DFT results

TiSnSe$_{4}$ (C2/m) (+2.4% biaxial strain parallel to (100)) was studied in rVV10, where its maximum distance from Sn to its first-shell neighbors equals 2.856 angstrom and its strain perpendicular to the (100) plane equals -2.951 %.
KSnH (Ama2) was studied in HSE06, where its maximum distance from Sn to its first-shell neighbors equals 1.803 angstrom.
Within r2SCAN, foordite (tin niobate) (-3% biaxial strain parallel to (001)) is found to have a maximum distance from Sn to its first-shell neighbors of 2.387 angstrom and a strain perpendicular to the (001) plane of 2.511 %.
Na$_{2}$Li$_{2}$SnO$_{4}$ (C2/m) ([100] axis strained uniaxially by +3%) was studied in r2SCAN, where its maximum distance from Sn to its first-shell neighbors equals 2.145 angstrom and its average strain perpendicular to the loading direction equals -0.389 %.
Within r2SCAN, Si$_{6}$GeCSn$_{4}$ (C2) (+1.2% biaxial strain parallel to (001)) is found to have a maximum distance from Sn to its first-shell neighbors of 2.630 angstrom and a strain perpendicular to the (001) plane of -1.021 %.
TiV$_{2}$Co$_{6}$Sn$_{3}$ (Immm) (at p = 16 GPa) was studied in r2SCAN, where its maximum distance from Sn to its first-shell neighbors equals 2.551 angstrom and its dilatation ΔV/V equals -7.077 %.
WSnO$_{4}$ (Pnna) (+0.75% biaxial strain parallel to (100)) was studied in HSE06, where its maximum distance from Sn to its first-shell neighbors equals 2.382 angstrom and its strain perpendicular to the (100) plane equals -0.389 %.
SiSn (Cm) (at 3 GPa) was studied in r2SCAN, where its maximum distance from Sn to its first-shell neighbors equals 2.782 angstrom and its dilatation ΔV/V equals -4.229 %.
Within rVV10, HfSnSe$_{2}$Te$_{2}$ (C2/m) (-1% biaxial strain parallel to (100)) is found to have a maximum distance from Sn to its first-shell neighbors of 3.010 angstrom and a strain perpendicular to the (100) plane of 1.230 %.
calcium tin oxide (CaSnO$_{3}$) (Cmcm) ([100] axis strained uniaxially by -2%) was studied in r2SCAN, where its maximum distance from Sn to its first-shell neighbors equals 2.091 angstrom and its average strain perpendicular to the loading direction equals 0.330 %.
Within r2SCAN+rVV10, TiSn2Se6 (C2/m) (-1% biaxial strain in the (001) plane) is found to have a maximum distance from Sn to its first-shell neighbors of 2.753 angstrom.
Within r2SCAN, epsilon-Cu3Sn (Pmmn) (-0.8% biaxial strain in the (001) plane) is found to have a maximum distance from Sn to its first-shell neighbors of 2.773 angstrom and a strain perpendicular to the (001) plane of 1.103 %.
Within r2SCAN, HfSnO$_{4}$ (Cmmm) (-1.5% biaxial strain parallel to (001)) is found to have a maximum distance from Sn to its first-shell neighbors of 2.076 angstrom and a strain perpendicular to the (001) plane of 1.031 %.
Within r2SCAN, eta-AuSn$_{4}$ (Ccce) ([100] axis strained uniaxially by -0.8%) is found to have a maximum distance from Sn to its first-shell neighbors of 3.066 angstrom and an average strain perpendicular to the loading direction of 0.256 %.
Within r2SCAN, Ca$_{2}$SnTe$_{3}$ (Immm) is found to have a maximum distance from Sn to its first-shell neighbors of 3.209 angstrom.